Q: What does PBEsol give for WP4 (space group C2/c)?
A: The ΘD (elastic) is 521.0 K.

Task: estimate the PBEsol result for TiTaRh5Pt (space group Pmm2).
Answer: ΘD (elastic) 467.6 K

Task: estimate the r2SCAN result for ordered In0.25Ga0.75N (space group R3m).
Answer: ΘD (elastic) 534.3 K

Task: estimate the PBEsol result for RuIn2 (space group P4/mmm).
Answer: ΘD (elastic) 317.7 K

Task: estimate the PBEsol result for MnCo2In (space group Fm-3m) (with the lattice vectors of MnCo2Al).
Answer: ΘD (elastic) 480.1 K

Q: What does EAM (force field) give for MoAg (space group R-3m)?
A: The ΘD (elastic) is 258.1 K.

Q: What does PBEsol give for ScGeTaO6 (space group P4_2nm)?
A: The ΘD (elastic) is 599.8 K.

Q: What does PET-OMat-S (machine-learned potential) give for Mo2VTe4 (space group P-1)?
A: The ΘD (elastic) is 265.3 K.

Task: estimate the PBEsol result for SrRh2Si2 (space group I4/mmm).
Answer: ΘD (elastic) 433.1 K

Q: What does HISS give for MnP-type palladium monosilicide (space group Pnma)?
A: The ΘD (elastic) is 411.1 K.

Q: What does PBEsol give for YCu4Ga (space group Cmmm)?
A: The ΘD (elastic) is 357.8 K.

Q: What does MACE-MPA-0 (machine-learned potential) give for SiGe3C (space group Imm2)?
A: The ΘD (elastic) is 350.1 K.